Computed values

silicon in the core of the Σ = 19 (116)[11̄0] symmetric tilt CSL boundary in bcc molybdenum, sitting substitutionally on Mo positions, solute excess counted as 1.63 solute atoms per nm² | r2SCAN + Landauer transport (remark: this method missed its lab check on pure metals' clean boundaries; may not be converged) | ΔRA relative to the clean boundary 0.043 fΩ m² | areal resistance 0.894 fΩ m² | ⟨R⟩, average electron reflection probability 52.4 % | G/A (Landauer) 0.5866 ×10¹⁵ S/m²
Si substituting for Ru at the Σ9 (221)[1-10] symmetric tilt grain boundary in CsCl-type RuAl, 3.75 solute atoms per nm² | PBEsol + Landauer transport (remark: the same calculation in r2SCAN missed its lab check on pure metals' clean boundaries; may not be converged) | ΔRA relative to the clean boundary 1.06 fΩ m² | areal resistance 1.88 fΩ m² | ⟨R⟩, average electron reflection probability 72.2 % | G/A (Landauer) 0.3841 ×10¹⁵ S/m²
S at the Σ9 (221)[11̄0] symmetric tilt grain boundary in fcc Rh, interstitial dopant, areal concentration 1.15×10¹⁸ m⁻² | LAK + Landauer transport (remark: the same calculation in r2SCAN missed its lab check on pure metals' clean boundaries; may not be converged) | ΔRA relative to the clean boundary 0.035 fΩ m² | areal resistance 0.432 fΩ m² | ⟨R⟩, average electron reflection probability 49.6 % | G/A (Landauer) 1.147 ×10¹⁵ S/m²
Ru substituting for Sc at the Σ5 (210)[001] symmetric tilt grain boundary in L12 Al₃Sc, solute coverage 2.68 atoms/nm² | r2SCAN + Landauer transport (remark: this method missed its lab check on pure metals' clean boundaries; may not be converged) | ΔRA relative to the clean boundary 0.42 fΩ m² | areal resistance 1.95 fΩ m² | ⟨R⟩, average electron reflection probability 52.9 % | G/A (Landauer) 0.2710 ×10¹⁵ S/m²
Σ3 (112) symmetric tilt grain boundary about the [11̄0] axis in CsCl-type NiAl, with Mn substituting for Ni, solute coverage 4.98 atoms/nm² | LDA + Landauer transport (remark: the same calculation in r2SCAN missed its lab check on pure metals' clean boundaries; what a magnetic solute adds depends strongly on the functional; may not be converged) | ΔRA relative to the clean boundary 0.448 fΩ m² | areal resistance 0.721 fΩ m² | ⟨R⟩, average electron reflection probability 43.1 % | G/A (Landauer) 0.5979 ×10¹⁵ S/m²
Zn solute at the (101̄3)[12̄10] STGB in hcp Ru, sitting substitutionally on Ru positions, solute excess counted as 2.25 solute atoms per nm² | LAK + Landauer transport (remark: the same calculation in r2SCAN missed its lab check on pure metals' clean boundaries; may not be converged) | ΔRA relative to the clean boundary 0.141 fΩ m² | areal resistance 0.460 fΩ m² | ⟨R⟩, average electron reflection probability 44.8 % | G/A (Landauer) 0.9736 ×10¹⁵ S/m²
Ni-for-Si substitution at the (011) twin boundary of C54-TiSi₂, 3.53 nm⁻² solute, setting a < b < c | PBEsol + Landauer transport (remark: the same calculation in r2SCAN missed its lab check on pure metals' clean boundaries; may not be converged) | ΔRA relative to the clean boundary 1.13 fΩ m² | areal resistance 1.91 fΩ m² | ⟨R⟩, average electron reflection probability 53.9 % | G/A (Landauer) 0.2815 ×10¹⁵ S/m²
carbon interstitial in an asymmetric Σ27 CSL boundary of fcc copper, misorientation angle 35.4°, boundary planes (1 4̄ 1)/(1̄1 4̄ 5), rank 3 among 65 sites, lowest MLIP energy first, solute density 1.23 nm⁻² | PBEsol + Landauer transport (remark: the same calculation in r2SCAN missed its lab check on pure metals' clean boundaries) | ΔRA relative to the clean boundary 0.101 fΩ m² | areal resistance 0.268 fΩ m² | ⟨R⟩, average electron reflection probability 23.3 % | G/A (Landauer) 0.8690 ×10¹⁵ S/m²
silicon at a Σ7 (321)[1̄11] symmetrical tilt grain boundary in face-centered cubic iridium, sitting substitutionally on Ir positions, solute excess counted as 3.62 solute atoms per nm² | LAK + Landauer transport (remark: the same calculation in r2SCAN missed its lab check on pure metals' clean boundaries; the solute changed the boundary's structure; the functionals differ widely on the added resistance; may not be converged) | ΔRA relative to the clean boundary -0.093 fΩ m² | areal resistance 0.723 fΩ m² | ⟨R⟩, average electron reflection probability 58.8 % | G/A (Landauer) 0.8132 ×10¹⁵ S/m²
interstitial O at the asymmetric 61.9° grain boundary (1 -5 5)/(-7 -1 1) (Σ17) in fluorite CoSi2, site ranked 41 of 77 from the most stable by a learned potential, 0.99 solute atoms per nm² | PBEsol + Landauer transport (remark: the same calculation in r2SCAN missed its lab check on pure metals' clean boundaries; may depend on the cell's size; may not be converged) | ΔRA relative to the clean boundary 0.34 fΩ m² | areal resistance 3.20 fΩ m² | mean reflection coefficient for electrons arriving from the (1 5̄ 5) grain 72.1 % | mean reflection coefficient for electrons arriving from the (7̄ 1̄ 1) grain 71.9 % | G/A (Landauer) 0.2249 ×10¹⁵ S/m²